r2SCAN predicts that Si:ZrO2, tetragonal P42/nmc, 12.5% cation-site substitution, dopants ordered into adjacent cation planes in turn perpendicular to the polar-phase c axis (Zr28Si4O64 cell at its equilibrium lattice parameters) (remark: the same calculation in r2SCAN+rVV10 missed its lab check; the tetragonal cell is distorted, and is tetragonal only on average) has an εr^S (static, mean) of 30.7, a smallest principal static relative permittivity, strain-clamped of 19.0, a second-largest principal static permittivity at constant strain of 35.8 and a highest principal static k value at fixed strain of 37.3.
r2SCAN+rVV10 gives monoclinic (P21/c) ZrO2 with Sc on 6.25% of the cation sites and compensating vacancies on 1.56% of the O sites (clamped to the polar phase's (111) plane at 0% biaxial strain, in its own lowest orientation, one quasi-random Zr30Sc2O63 cell) (remark: not checked against measurements; the monoclinic phase is strongly distorted) an εr^S (static, mean) of 28.9, a static out-of-plane κ at fixed strain, long axis ≈55° and twofold axis ≈55° from the film normal, normal within its acute angle of 24.3, a tr(ε∞)/3 of 4.84, a smallest principal static relative permittivity, strain-clamped of 17.6, a second-largest principal static permittivity at constant strain of 25.5 and a highest principal static k value at fixed strain of 43.6.
LDA gives monoclinic (P21/c) HfO2 with Si on 6.25% of the cation sites (clamped to the polar phase's (001) plane at +3% biaxial strain, in its own lowest orientation, one quasi-random Hf30Si2O64 cell) (remark: not checked against measurements) an εr^S (static, mean) of 17.3, a clamped out-of-plane static permittivity, with the long and twofold axes both in the film plane of 19.0, a tr(ε∞)/3 of 4.87, a smallest principal static relative permittivity, strain-clamped of 15.2, a second-largest principal static permittivity at constant strain of 17.7 and a highest principal static k value at fixed strain of 19.2.
PBEsol gives tetragonal (P42/nmc) HfO2 with Yb on 18.8% of the cation sites and compensating vacancies on 4.69% of the O sites (stress-free, one quasi-random Hf26Yb6O61 cell) (remark: the same calculation in r2SCAN+rVV10 missed its lab check; the tetragonal cell is distorted, and is tetragonal only on average; nearer to cubic than to tetragonal) an εr^S (static, mean) of 28.6, a smallest principal static relative permittivity, strain-clamped of 25.4, a second-largest principal static permittivity at constant strain of 28.6 and a highest principal static k value at fixed strain of 31.7.